Simulation summary

With MACE-MPA-0+D3(BJ) (machine-learned potential), we obtain for a sheet of NpO₅S a mean in-plane Young's modulus of the sheet of 34.73 N/m.

With LDA, we obtain for a sheet of ZnIn2S4 (remark: doubtful: the smearing may have much effect on the result) a mean in-plane Young's modulus of the sheet of 89.61 N/m.

Calculations on a sheet of Ga₂SeTe with PBEsol yield a mean in-plane Young's modulus of the sheet of 63.64 N/m.

Calculations on a sheet of AsClTe with PBEsol yield a mean in-plane Young's modulus of the sheet of 43.70 N/m.

With LDA, we obtain for a sheet of cadmium dichloride (CdCl₂) a mean in-plane Young's modulus of the sheet of 27.97 N/m.

Calculations on a sheet of zinc(II) iodide (ZnI₂) with MACE-MPA-0 (machine-learned potential) yield a mean in-plane Young's modulus of the sheet of 15.24 N/m.

Calculations on a sheet of B₃InN₂P₂ with GFN1-xTB (tight binding) yield a mean in-plane Young's modulus of the sheet of 89.58 N/m.

With r²SCAN, we obtain for a sheet of TlF a mean in-plane Young's modulus of the sheet of 20.69 N/m.

With r²SCAN, we obtain for a sheet of bismuth(III) oxyiodide (BiOI) a mean in-plane Young's modulus of the sheet of 89.62 N/m.

Calculations on a sheet of InF with PBEsol yield a mean in-plane Young's modulus of the sheet of 16.68 N/m.

With PBEsol, we obtain for a sheet of cadmium difluoride (CdF₂) a mean in-plane Young's modulus of the sheet of 39.61 N/m.

With PBEsol, we obtain for a sheet of In₂SeTe a mean in-plane Young's modulus of the sheet of 45.87 N/m.